First-principles data

We ran HSE on Fe substituting for Ru in Ta6CrRu (I4/mmm) (1 in 4) (remark: doubtful: it includes the strain energy of another functional's geometry) and found that its energy of substitution is 2.3 eV.
When niobium at the tantalum position in a sheet of Ta<sub>2</sub>CS<sub>2</sub> (tantalum carbosulfide) (1/14 substitution) is calculated with GGA-PBEsol, the energy of substitution is 0.0 eV.
When nickel at the platinum position (site 2 of 3) in FePt<sub>5</sub> (C2/m) (1/40 substitution) is calculated with GGA-PBEsol (remark: doubtful), the energy of substitution is 0.1 eV.
We ran r²SCAN on tellurium at the sulfur position (site 1 of 4) in ordered In<sub>0.75</sub>Ga<sub>0.25</sub>S (P2/m) (1/16 substitution) and found that its energy of substitution is 1.0 eV.
We ran HSE on tin at the antimony position in RaCa<sub>2</sub>Sb<sub>2</sub> (P-3m1) (1/12 substitution) (remark: doubtful: it includes the strain energy of another functional's geometry) and found that its energy of substitution is 2.2 eV.
When chromium at the molybdenum position in Ti<sub>2</sub>WMoTe<sub>8</sub> (Pmm2) (1/4 substitution) is calculated with HSE (remark: doubtful: it includes the strain energy of another functional's geometry), the energy of substitution is -0.6 eV.
We ran GGA-PBEsol on arsenic at the germanium position in SrCo<sub>3</sub>Ge<sub>2</sub> (P6/mmm) (1/12 substitution) and found that its energy of substitution is -0.4 eV.
When copper at the cadmium position (site 1 of 2) in ordered Mg<sub>0.25</sub>Cd<sub>0.75</sub>Te (Amm2) (1/12 substitution) is calculated with GAM, the energy of substitution is 1.5 eV.
When silver at the palladium position (15-fold site) in V<sub>3</sub>Pd<sub>4</sub> (Cmmm) (1/16 substitution) is calculated with SevenNet-0 (machine-learned potential), the energy of substitution is 0.8 eV.
We ran r²SCAN on aluminum at the indium position in Yb<sub>2</sub>InGe<sub>2</sub> (P4/mbm) (1/6 substitution) (remark: doubtful: two programs disagree under PBEsol) and found that its energy of substitution is 0.1 eV.
We ran r²SCAN on calcium at the magnesium position (next to 1 Al, 4 Cu and 8 Mg) in Mg<sub>2</sub>CuAl (P4mm) (1/16 substitution) and found that its energy of substitution is 0.2 eV.
When selenium at the chlorine position (6-fold site) in ordered Cs<sub>0.5</sub>Li<sub>0.5</sub>Cl (P4/nmm) (1/16 substitution) is calculated with r2SCAN+D4, the energy of substitution is 3.6 eV.
When titanium at the hafnium position (site 1 of 3) in Hf<sub>5</sub>C<sub>4</sub>N (C2/m) (1/15 substitution) is calculated with SCAN+rVV10 (remark: doubtful: it includes the strain energy of another functional's geometry), the energy of substitution is 0.5 eV.
When P substituting for In in InN (F-43m) (1 in 16) is calculated with r²SCAN (remark: doubtful), the energy of substitution is 0.3 eV.
When sulfur at the selenium position (next to 3 Cd and 1 Mg) in MgCd<sub>6</sub>ZnSe<sub>8</sub> (P-42m) (1/16 substitution) is calculated with rev-vdW-DF2 (remark: doubtful: it includes the strain energy of another functional's geometry), the energy of substitution is -0.3 eV.
We ran LDA on chromium at the manganese position in G-phase MnAl<sub>12</sub> (1/4 substitution) (remark: doubtful: it includes the strain energy of another functional's geometry) and found that its energy of substitution is 0.4 eV.
When bismuth at the platinum position in Cr3Si-type Mo<sub>3</sub>Pt (1/8 substitution) is calculated with HSE (remark: doubtful), the energy of substitution is 1.8 eV.
When V substituting for Mo (site 2 of 2) in Ca3MoO6 (R-3) (1 in 4) is calculated with HSE, the energy of substitution is 1.8 eV.
We ran GGA-PBEsol on Po substituting for Se (next to 1 Be) in MgBeSe2 (Cm) (1 in 24) and found that its energy of substitution is 1.9 eV.
When cesium at the barium position in Ba<sub>2</sub>Sc<sub>2</sub>O<sub>5</sub> (Pbam) (1/8 substitution) is calculated with GGA-PBEsol, the energy of substitution is 4.5 eV.
We ran HSE on aluminum at the indium position in InBi (indium bismuthide) (P4/nmm) (1/16 substitution) (remark: doubtful: it includes the strain energy of another functional's geometry) and found that its energy of substitution is 0.3 eV.
When sulfur at the carbon position (site 1 of 4) in Hf<sub>5</sub>ZrC<sub>4</sub>N<sub>2</sub> (P3m1) (1/16 substitution) is calculated with HSE, the energy of substitution is 1.2 eV.
We ran GGA-PBEsol on As substituting for Se in CsHg2InSe4 (I222) (1 in 16) and found that its energy of substitution is 1.7 eV.
We ran TM on zinc at the nickel position (next to 3 Ga, 1 La, 3 Ni and 3 Y) in LaYNi<sub>4</sub>Ga<sub>2</sub> (P-6m2) (1/16 substitution) (remark: doubtful: it includes the strain energy of another functional's geometry) and found that its energy of substitution is 0.2 eV.
We ran SevenNet-l3i5 (machine-learned potential) on Au substituting for Pt in PtPd2Ge4 (R-3m) (1 in 4) and found that its energy of substitution is 1.0 eV.
When lead at the magnesium position in γ-magnesium orthosilicate (1/8 substitution) is calculated with PET-OMAD-S (machine-learned potential), the energy of substitution is 6.5 eV.
When calcium at the palladium position in delafossite PdCoO<sub>2</sub> (R-3m) (1/7 substitution) is calculated with r2SCAN+SOC, the energy of substitution is -2.8 eV.
When chlorine at the selenium position in ordered YTe<sub>0.5</sub>Se<sub>0.5</sub> (R3m) (1/7 substitution) is calculated with r2SCAN+D3(BJ)+SOC (remark: doubtful: it includes the strain energy of another functional's geometry), the energy of substitution is 1.5 eV.
We ran GGA-PBEsol on Al substituting for Fe in FePt2Ni (P4mm) (1 in 8) and found that its energy of substitution is -1.6 eV.
When antimony at the tin position in La<sub>4</sub>Sn<sub>3</sub> (I-43d) (1/12 substitution) is calculated with SevenNet-0 (machine-learned potential), the energy of substitution is -0.9 eV.
We ran r2SCAN+SOC on gallium at the silicon position (4-fold site) in Sr<sub>2</sub>Cu<sub>4</sub>ZnSi<sub>3</sub> (C222) (1/9 substitution) (remark: doubtful: it includes the strain energy of another functional's geometry) and found that its energy of substitution is 0.0 eV.
When tin at the cobalt position in RhCo<sub>8</sub>S<sub>8</sub> (I4/mmm) (1/16 substitution) is calculated with HSE (remark: doubtful: the cell isn't fully relaxed), the energy of substitution is 2.0 eV.